Simulation summary

Within PBE, Ir<sub>4</sub>Ni<sub>3</sub>PdGe<sub>3</sub>Si<sub>5</sub> (Pm, monoclinic) is found to have a theoretical bandgap energy of 0.00 eV.
Within PBE, a (101) slab of L10 PdPt (11.2 Å film) (remark: doubtful: it includes the strain energy of another functional's geometry) is found to have a surface energy of 1.35 J/m2.
The (11-20) surface of WSiC2 (P3m1) (4.6 Å film) was studied in PBEsol, where its ⟨d<sub>NN</sub>⟩ equals 1.865 Å, its film thickness (nucleus to nucleus) equals 3.249 Å and its shortest interatomic contact equals 1.814 Å.
A (111) film of Au (about 12 Å thick, with Fe for the outermost Au) was studied in PBEsol (remark: doubtful), where its vertical distance between the top and bottom atoms equals 8.895 Å and its nearest-neighbor distance between a substituted site and the rest of the film equals 2.648 Å.
The Mg<sub>Na</sub> defect in NaAlSi (P4/nmm, tetragonal) (6.25% Mg) was studied in r2SCAN, where its density of electronic states g(E) within roughly 0.4 eV on either side of the Fermi level equals 0.117 states/eV per atom.
Within r²SCAN+rVV10, NbMoAl<sub>10</sub> (R-3, rhombohedral) is found to have a density of electronic states g(E) within roughly 0.4 eV on either side of the Fermi level of 0.208 states/eV per atom.
Within GW (G0W0 from PBE), cubic CsPbCl<sub>3</sub> (Pm-3m, cubic) is found to have a theoretical bandgap energy of 3.31 eV.
Within LDA, the (100) surface of SnSb (P4/mmm) (12.4 Å film) is found to have a work function φ of 4.47 eV.